Computed values

At the DFT (PBEsol) level, one adsorbed Au atom on an Ru(0001) substrate (remark: the same calculation in r2SCAN+rVV10 missed its lab check on barriers) shows a minimum activation energy for surface diffusion by hopping of 0.116 eV.